formula	space group	system	theory	result
orthorhombic Sc10Ge3Sb3	Amm2, No. 38	-	r2SCAN+rVV10	volume per atom 21.3 A^3/atom
cubic Cs16Ag7Nd8MgBr48	Fm-3m, No. 225	-	HSEsol	volume per atom 36.2 A^3/atom
monoclinic Ca2(O2)F2	C2/m, No. 12	-	DFT (r2SCAN)	magnetic moment per atom 0.00 μB/atom
LuYO2(O2)	Cm	-	G0W0 with the Bethe-Salpeter equation (from r2SCAN)	lowest zero-momentum exciton energy EX (G0W0/BSE) 4.92 eV; computed electron–hole binding energy counted in the optical gap E_opt 1.65 eV
orthorhombic MgPd2Sn2	Pmmn, No. 59	-	DFT (r2SCAN)	volume per atom 19.7 A^3/atom
monoclinic CuSbTe	C2/m, No. 12	-	r2SCAN+rVV10	volume per atom 25.5 A^3/atom
monoclinic Mg2NbN3	P2_1/c, No. 14	-	DFT (r2SCAN)	crystallographic density Dx 4.83 g/cm³; energy above the convex hull of competing phases 12 meV/atom; cohesive energy Ec 5.27 eV/atom
(31-1)-oriented monoclinic Ta2Cr2C3 surface	C2/m, No. 12	-	DFT (r2SCAN)	molecular H2O adsorption energy (DFT, r2SCAN) -0.86 eV
pyrochlore Y2Ti2O7	-	-	SCAN	magnetic moment per atom 0.00 μB/atom
hcp Fe	-	non-spin-polarized	r2SCAN+rVV10	ΔEf 0.63 eV/atom
(001)-oriented orthorhombic Fe3Pt4Ga surface	Pmmm, No. 47	-	DFT (r2SCAN)	r²SCAN ΔE_ads(N) -0.10 eV; r²SCAN ΔE_ads(O) 0.13 eV; nitrogen adsorption energy minus oxygen adsorption energy with the r2SCAN meta-GGA functional -0.23 eV
tetragonal SrMg2Ga2N4	P4/m, No. 83	neutral Ga vacancy	DFT (r2SCAN)	ΔM_tot per vacancy 1 μ_B
triclinic BiMoO4	P-1, No. 2	-	DFT (r2SCAN)	elastic shear modulus 46 GPa; Young's modulus (Y) 114 GPa
Sr2B2O5	P21/c	(001) surface	the study of adsorption in HSE06+D4 (starting from r2SCAN's structures)	HSE06-D4 adsorption energy of H2O -0.68 eV; HSE06-D4 adsorption energy of NH3 -0.60 eV; HSE06+D4 adsorption energy difference (H2O minus NH3) -0.08 eV
HgGa4As4Se	R3m	(11-20) surface	r2SCAN+rVV10	semilocal EA 4.42 eV; semilocal ionization energy 5.13 eV
cubic BaPtGa	P2_13, No. 198	-	DFT (r2SCAN)	B0 58 GPa